Simulation summary

Crystal, Symmetry, Case, Method, Remark, Result
TaNbMo2P4, Imm2, -1.6% biaxial strain in the (100) plane, DFT (PBE), -, maximum distance from Mo to its first-shell neighbors 2.461 angstrom; out-of-plane strain normal to (100) 1.548 %
ordered W0.5Mo0.5Se2, Pmmn, -1% strain applied along the [010] axis, PBE+D3(BJ), -, maximum distance from Mo to its first-shell neighbors 2.531 angstrom; average lateral strain 0.061 %
Ge1 Mo1 Si3 Ti3, Pmm2, (100) plane strained biaxially by +2.4%, DFT (r2SCAN), -, maximum distance from Mo to its first-shell neighbors 2.988 angstrom; out-of-plane strain normal to (100) -2.260 %
orthorhombic Mo2C, -, +1.5% strain applied along the [100] axis, DFT (PBE), -, maximum distance from Mo to its first-shell neighbors 2.126 angstrom; average lateral strain -0.497 %
WMo3Te8, Pm, -1% uniaxial strain along [010], PBE+D3(BJ), -, maximum distance from Mo to its first-shell neighbors 2.875 angstrom; average lateral strain 0.355 %
Mo1 S2 Te6 W3, Pm, (001) plane strained biaxially by -1%, PBE+D3(BJ), -, maximum distance from Mo to its first-shell neighbors 2.814 angstrom; out-of-plane strain normal to (001) 1.274 %
molybdenum boride Mo5B6, Cmmm, -, DFT (PBEsol), -, maximum distance from Mo to its first-shell neighbors 2.504 angstrom
Mo2 Se3 Te5 W2, Pm, (001) plane strained biaxially by +1.5%, r2SCAN+D3(BJ), -, maximum distance from Mo to its first-shell neighbors 2.901 angstrom; out-of-plane strain normal to (001) -1.329 %
molybdenum oxide MoO3, -, "atomically thin sheet, biaxial strain ε∥ = -1.5%", DFT (PBEsol), doubtful, maximum distance from Mo to its first-shell neighbors 2.059 angstrom
molybdenum tin sulfide Mo3SnS8, Pmm2, (010) plane strained biaxially by +1.2%, PBE+D3(BJ), -, maximum distance from Mo to its first-shell neighbors 2.463 angstrom; out-of-plane strain normal to (010) -0.594 %
Nb-W-Mo compound Nb2W2Mo, C2/m, (001) plane strained biaxially by -3%, DFT (LDA), -, maximum distance from Mo to its first-shell neighbors 2.858 angstrom; out-of-plane strain normal to (001) 3.868 %
WMoO6, P21/m, -2% uniaxial strain along [001], rev-vdW-DF2, -, maximum distance from Mo to its first-shell neighbors 2.106 angstrom; average lateral strain 0.151 %
W3MoSe8, Pmm2, -2% biaxial strain in the (010) plane, PBE+D3(BJ), -, maximum distance from Mo to its first-shell neighbors 2.518 angstrom; out-of-plane strain normal to (010) 0.794 %
tungsten molybdenum silicide W2MoSi6, C222, +0.5% strain applied along the [001] axis, DFT (PBE), -, maximum distance from Mo to its first-shell neighbors 2.692 angstrom; average lateral strain -0.136 %
ordered W0.5Mo0.5Te2, P2_1/m, +1.5% strain applied along the [100] axis, PBE+D3(BJ), -, maximum distance from Mo to its first-shell neighbors 2.905 angstrom; average lateral strain -0.509 %
hafnium titanium molybdenum silicide Hf2TiMoSi4, Pmmm, at p = 4 GPa, DFT (r2SCAN), -, maximum distance from Mo to its first-shell neighbors 2.898 angstrom; volumetric change -2.805 %
platinum molybdenum telluride PtMo3Te8, Pmm2, (010) plane strained biaxially by -0.75%, rVV10, -, maximum distance from Mo to its first-shell neighbors 3.083 angstrom; out-of-plane strain normal to (010) 0.650 %
ordered Mo0.75W0.25S2, Pmm2, (010) plane strained biaxially by +0.8%, PBE+D3(BJ), -, maximum distance from Mo to its first-shell neighbors 2.412 angstrom; out-of-plane strain normal to (010) -0.262 %
Mo4 S1 Se1 Te6, Pm, -1% strain applied along the [010] axis, r2SCAN+D3(BJ), -, maximum distance from Mo to its first-shell neighbors 2.724 angstrom; average lateral strain 0.206 %
titanium molybdenum silicide Ti3MoSi4, Pm, +3% strain applied along the [010] axis, DFT (PBE), -, maximum distance from Mo to its first-shell neighbors 2.677 angstrom; average lateral strain -1.012 %
Mo-Re compound MoRe, Cmm2, at p = 9 GPa, DFT (PBE), -, maximum distance from Mo to its first-shell neighbors 2.712 angstrom; volumetric change -2.696 %
tantalum molybdenum sulfide TaMo3S8, Imm2, -, r2SCAN+D3(BJ), -, maximum distance from Mo to its first-shell neighbors 2.411 angstrom
Ta-Mo compound TaMo5, Cmmm, -, DFT (PBE), -, maximum distance from Mo to its first-shell neighbors 3.210 angstrom
C6 Mo1 Si2 Ti3, C2, (001) plane strained biaxially by +1%, DFT (r2SCAN), -, maximum distance from Mo to its first-shell neighbors 2.007 angstrom; out-of-plane strain normal to (001) -1.209 %
molybdenum rhenium sulfide Mo3ReS8, Imm2, -1.5% strain applied along the [100] axis, PBE+D3(BJ), -, maximum distance from Mo to its first-shell neighbors 2.444 angstrom; average lateral strain 0.325 %
tungsten molybdenum oxide W2MoO9, Cmmm, (001) plane strained biaxially by +1.2%, DFT (PBEsol), -, maximum distance from Mo to its first-shell neighbors 1.916 angstrom; out-of-plane strain normal to (001) -0.134 %
NbWMo2Ge8, Pmmm, +2% uniaxial strain along [100], DFT (PBEsol), -, maximum distance from Mo to its first-shell neighbors 2.765 angstrom; average lateral strain -0.535 %
zirconium titanium molybdenum silicide ZrTiMo2Si4, Pmm2, -, DFT (r2SCAN), -, maximum distance from Mo to its first-shell neighbors 2.596 angstrom
WMo, Cmme, +1% biaxial strain in the (100) plane, DFT (r2SCAN), -, maximum distance from Mo to its first-shell neighbors 2.753 angstrom; out-of-plane strain normal to (100) -0.759 %
Mo2 Se7 Te1 W2, Pm, (001) plane strained biaxially by -1%, PBE+D3(BJ), -, maximum distance from Mo to its first-shell neighbors 2.530 angstrom; out-of-plane strain normal to (001) 0.424 %
molybdenum chromium nitride Mo3CrN4, C2/m, +1.5% strain applied along the [0001] axis, DFT (PBEsol), -, maximum distance from Mo to its first-shell neighbors 2.166 angstrom; average lateral strain -0.436 %
Mo4Se3S5, Cm, -2.4% biaxial strain in the (100) plane, r2SCAN+D3(BJ), -, maximum distance from Mo to its first-shell neighbors 2.515 angstrom; out-of-plane strain normal to (100) 1.023 %